DFT results

## WReSe₄ (#187), external pressure of 3 GPa
PBE+D3(BJ) results
N(E) within ~0.2 eV of E_F: 0.509 states/eV per atom